Within r2SCAN, BaPt2Ga4 in Immm is found to have a plasma frequency of 5.11 eV, an rms Fermi velocity ⟨v_F²⟩^(1/2) of 7.59 ×10⁵ m/s, a bulk resistivity × electron mean free path of 15.3 ×10⁻¹⁶ Ω m², a ħω_p,min of 4.01 eV, a maximum plasma frequency of 6.50 eV and a ρλ product along the best axis of 10.1 ×10⁻¹⁶ Ω m².

Sr3Ag4Ge4 in Immm, no. 71 was studied in r2SCAN, where its plasma frequency equals 4.01 eV, its rms Fermi velocity ⟨v_F²⟩^(1/2) equals 6.11 ×10⁵ m/s, its bulk resistivity × electron mean free path equals 19.3 ×10⁻¹⁶ Ω m², its ħω_p,min equals 3.83 eV, its maximum plasma frequency equals 4.22 eV and its ρλ product along the best axis equals 17.6 ×10⁻¹⁶ Ω m².

DyNi10Si2 in P4/nmm, no. 129 was studied in r2SCAN, where its plasma frequency equals 2.42 eV, its rms Fermi velocity ⟨v_F²⟩^(1/2) equals 1.88 ×10⁵ m/s, its bulk resistivity × electron mean free path equals 18.0 ×10⁻¹⁶ Ω m², its ħω_p,min equals 2.04 eV, its maximum plasma frequency equals 2.60 eV and its ρλ product along the best axis equals 16.5 ×10⁻¹⁶ Ω m².

Within r2SCAN, YPd3Zn9 in C2/m, no. 12 is found to have a plasma frequency of 4.38 eV, an rms Fermi velocity ⟨v_F²⟩^(1/2) of 5.63 ×10⁵ m/s, a bulk resistivity × electron mean free path of 15.8 ×10⁻¹⁶ Ω m², a ħω_p,min of 3.92 eV, a maximum plasma frequency of 4.78 eV and a ρλ product along the best axis of 13.9 ×10⁻¹⁶ Ω m².

LaMg6Ag4 in P-6m2, no. 187 was studied in r2SCAN, where its plasma frequency equals 4.66 eV, its rms Fermi velocity ⟨v_F²⟩^(1/2) equals 5.84 ×10⁵ m/s, its bulk resistivity × electron mean free path equals 14.6 ×10⁻¹⁶ Ω m², its ħω_p,min equals 3.99 eV, its maximum plasma frequency equals 5.77 eV and its ρλ product along the best axis equals 9.76 ×10⁻¹⁶ Ω m².

Within r2SCAN, Nb2NiP in P21/m is found to have a plasma frequency of 3.37 eV, an rms Fermi velocity ⟨v_F²⟩^(1/2) of 3.46 ×10⁵ m/s, a bulk resistivity × electron mean free path of 15.7 ×10⁻¹⁶ Ω m², a ħω_p,min of 2.79 eV, a maximum plasma frequency of 3.92 eV and a ρλ product along the best axis of 11.5 ×10⁻¹⁶ Ω m².

Within r2SCAN, Ca3Ni3Cu in Cmcm, no. 63 is found to have a plasma frequency of 2.99 eV, an rms Fermi velocity ⟨v_F²⟩^(1/2) of 3.25 ×10⁵ m/s, a bulk resistivity × electron mean free path of 19.2 ×10⁻¹⁶ Ω m², a ħω_p,min of 2.70 eV, a maximum plasma frequency of 3.29 eV and a ρλ product along the best axis of 15.7 ×10⁻¹⁶ Ω m².

Within r2SCAN, WRu3 in Imm2, no. 44 is found to have a plasma frequency of 6.40 eV, an rms Fermi velocity ⟨v_F²⟩^(1/2) of 5.37 ×10⁵ m/s, a bulk resistivity × electron mean free path of 6.77 ×10⁻¹⁶ Ω m², a ħω_p,min of 5.99 eV, a maximum plasma frequency of 6.77 eV and a ρλ product along the best axis of 6.24 ×10⁻¹⁶ Ω m².